1. monoclinic Cu₂ZnMnAs₂O₈ (C2/m, No. 12): HSEsol enthalpy of formation -1.31 eV atom⁻¹
2. orthorhombic Cu₅YS₄ (Pna2₁, No. 33): r2SCAN+rVV10 enthalpy of formation -0.75 eV atom⁻¹
3. hexagonal Mn₃V₂Ge (P6₃/mmc, No. 194): DFT (r2SCAN) enthalpy of formation -0.08 eV atom⁻¹
4. monoclinic Zn₇Mn₂Mg₂LiK₃P₈Te (Cm, No. 8): DFT (r2SCAN) enthalpy of formation -0.57 eV atom⁻¹
5. 1T-NbTe₂: r2SCAN+rVV10 enthalpy of formation -0.51 eV atom⁻¹
6. monoclinic BiSe₂ (C2/m, No. 12): r2SCAN+rVV10 enthalpy of formation -0.33 eV atom⁻¹
7. orthorhombic AuMgAs (Pnma, No. 62): r2SCAN+rVV10 enthalpy of formation -0.34 eV atom⁻¹
8. monoclinic SnCuW₂ (Pm, No. 6): DFT (r2SCAN) enthalpy of formation 0.08 eV atom⁻¹
9. triclinic Fe₂Re₄O₁₆(O₂)·12H₂O (P1̄, No. 2): r2SCAN+rVV10 enthalpy of formation -1.27 eV atom⁻¹
10. monoclinic V₃BC₂ (C2, No. 5): DFT (r2SCAN) enthalpy of formation -0.68 eV atom⁻¹
11. triclinic MnAg₄O₃S (P1, No. 1): r2SCAN+rVV10 enthalpy of formation -0.86 eV atom⁻¹
12. MgAlPO (P2): r2SCAN+rVV10 enthalpy of formation -1.78 eV atom⁻¹
13. monoclinic Zn₂CuCoMgAs₃ (C2/m, No. 12): r2SCAN+rVV10 enthalpy of formation -0.27 eV atom⁻¹
14. BaTcO3 (P63/mmc): hybrid DFT (HSE06) enthalpy of formation -2.25 eV atom⁻¹
15. cubic Pd₆MnLa (Fm3̄m, No. 225): DFT (r2SCAN) enthalpy of formation -0.56 eV atom⁻¹
16. triclinic Pd₂O₅S (P1̄, No. 2): r2SCAN+rVV10 enthalpy of formation -0.92 eV atom⁻¹
17. KTlGe2Te3 (P213): r2SCAN+rVV10 enthalpy of formation -0.33 eV atom⁻¹
18. ErZrSbO5 (P4mm): r2SCAN+rVV10 enthalpy of formation -2.84 eV atom⁻¹
19. monoclinic SnSe₃ (P2₁/m, No. 11): r2SCAN+rVV10 enthalpy of formation -0.04 eV atom⁻¹
20. monoclinic Ni₃Ti₂As₄ (Pm, No. 6): r2SCAN+rVV10 enthalpy of formation -0.63 eV atom⁻¹
21. Zr2WN4 (Fd-3m): DFT (r2SCAN) enthalpy of formation -1.23 eV atom⁻¹
22. In2CrTe6 (P-3m1): r2SCAN+rVV10 enthalpy of formation -0.20 eV atom⁻¹
23. orthorhombic AlSi₂C₂N (Cmc2₁, No. 36): DFT (r2SCAN) enthalpy of formation -0.70 eV atom⁻¹
24. tetragonal Al₂AuCr (P4/mmm, No. 123): DFT (r2SCAN) enthalpy of formation -0.22 eV atom⁻¹